Calculated properties

compound & symmetry & case & theory & remark & result \\
\hline
TiMnSn & P63/mmc & - & r²SCAN with spin–orbit coupling & - & orbital moment per Mn atom (M ∥ c) 0.022 μ_B; Ti orbital magnetic moment (spin quantization axis along a) -0.025 μ_B; Mn orbital magnetic moment (spin quantization axis along a) 0.020 μ_B \\
V2WTe6 & C2/m & - & r²SCAN with spin–orbit coupling & - & MAE density 0.46 MJ/m³; magnetocrystalline anisotropy energy 0.34 meV per magnetic atom \\
NiPt & Cmmm & - & r²SCAN with spin–orbit coupling & - & MAE density 3.13 MJ/m³; magnetocrystalline anisotropy energy 0.52 meV per magnetic atom; anisotropy field 15 T; magnetic hardness parameter κ 3.82; theoretical (BH)_max 54 kJ/m³ \\
1L PbI2/Hf(0001) interface & - & - & r²SCAN+rVV10 with HSE06 band edges & the sheet didn't stay whole; this method failed a lab check: a barrier's change between two contacts, against spectra & barrier height Φ_Bn 1.234 eV \\
La2IrGa10 & I4/mmm & 193Ir Mössbauer spectrum & DFT (r2SCAN) & - & electric quadrupole splitting at the iridium nucleus 0.83 mm/s; V_zz(Ir) 5.39 ×10²¹ V/m²; electric field gradient asymmetry η at the iridium nucleus 0.00 \\
Cu3GaAl2Se6 & C2 & - & HSE06 with spin–orbit coupling & - & intrinsic Seebeck coefficient along the direction of highest electrical conductivity at 900 K -715 uV/K; thermoelectric power of the undoped crystal along its second-best conducting axis at 900 K -675 uV/K; 900 K undoped thermopower along the axis of third-highest σ -727 uV/K \\
bismuth platinate pyrochlore & - & Sn substitutional on Bi, in equilibrium with the competing phases the host would decompose into & r²SCAN with HSE06 band edges & further charges may be stable & formation energy at the VBM for charge state +1 -0.19 eV \\
Ba3SrAu4 & Im-3m & - & DFT (r2SCAN) & - & electric field gradient asymmetry η at the gold nucleus 0.00; magnitude of the Au quadrupole coupling constant 113 MHz; highest Au NQR frequency 56.6 MHz \\